Computed values

[Mo(C$_2$H$_4$NO$_2$)(OH)$_3$(H$_2$O)] dissolved in water, distorted octahedral, triplet, ligand bound by 1 amine N and 1 carboxyl O; ligand, in any protonation state: glycinate by B3LYP-D4/C-PCM with no outer waters -> Mo–O(carboxyl) bond length 2.073 Å, Mo–N_amine bond distance 2.282 Å, shortest Mo–O(hydroxo) bond distance 1.925 Å, largest Mo–O(hydroxido) bond distance 1.988 Å, bond length R(Mo–OH₂) 2.238 Å